Computed values

Ti4MoN4 (I4/m), (100) surface, 6.6 Å film
functional: PBEsol
surface energy: 2.55 J/m²

potassium cadmium lead oxide (K2CdPbO4) (P2/m)
functional: B3LYP
remark: doubtful
calculated widest gap near the Fermi level: 2.452 eV

PtSbAs (P2_13)
functional: N12-SX
calculated smallest direct gap: 0.986 eV
hole mass (harmonic mean over directions): 0.175 m_e

TaNb2Mo3 (Cmm2), (010) surface, 11.4 Å film
functional: HISS
work function: 4.75 eV

strontium zinc arsenide (Sr2Zn2As3) (C2/m), Hg_Zn (site 1 of 2), on 1 of 12 sublattice sites
functional: optB88-vdW
calculated gap between filled and empty levels: 0.085 eV

magnesium zinc oxide (MgZn2O3) (Cc), (010) facet, 4.8 Å thin film
functional: BEEF-vdW
remark: doubtful: it includes the strain energy of another functional's geometry
surface energy: 1.23 J/m²

intermetallic V2AgGa (P2_1/m)
functional: MACE-MPA-0 (machine-learned potential)
shear modulus (Hill average): 33.55 GPa
Young's modulus (Hill average): 92.15 GPa
highest zone-centre vibration of the computed cell: 213.7 cm⁻¹
Poisson's ratio (Hill average): 0.373
longitudinal speed of sound in a polycrystal: 4.632 km/s
transverse speed of sound in a polycrystal: 2.083 km/s

ordered Mg0.75Cd0.25O (Pmn2_1), Cu_Mg (site 2 of 2), on 1 of 12 sublattice sites
functional: r2SCAN
lattice constant a: 6.754 Å
lattice constant b: 5.746 Å
lattice constant c: 5.267 Å
mean distance from the doped site to its 4 nearest neighbours: 1.987 Å
change in volume per atom: -0.220 %

yttrium tantalum nitride (YTaN2) (R-3m), Lu_Y, on 1 of 7 sublattice sites
functional: OFR2
remark: doubtful: it includes the strain energy of another functional's geometry
substitution energy: -0.07 eV

intermetallic PtCu6 (R-3m), Au_Pt, on 1 of 4 sublattice sites
functional: r2SCAN
lattice constant a: 4.094 Å
lattice constant c: 17.66 Å
mean distance from the doped site to its 8 nearest neighbours: 2.562 Å
change in volume per atom: 0.653 %

intermetallic RuCo2Ni3Al6 (I4mm), neutral Vac_Al (site 3 of 3), 24 atoms/cell
functional: r2SCAN
mean outward shift of the defect site's first shell of neighbours: -0.024 Å
largest shift of a host atom: 0.087 Å

cesium nickel hydride (Cs2NiH4) (I4/mmm), (100) facet, 12.2 Å thin film
functional: MS0
electron affinity: 1.44 eV